According to r2SCAN meta-GGA, PdK2F3Cl (Amm2) has an elastic Debye temperature θD of 233.7 K.
At the rVV10 level, C15H15N3O2 (P-1) (at 2 GPa) shows an electron band mass of 2.51 m_0.
At the v2-sregTM level, NiW3Ti2 (C2) (at 2 GPa) shows a density of electronic states g(E) within roughly 0.2 eV on either side of the Fermi level of 0.897 states/eV per atom.
At the r2SCAN+D3(BJ) level, C17H22B10 (P-1) (at 1 GPa) shows a lowest optical-branch frequency at the BZ center (negative for an imaginary mode) of 52.14 cm-1.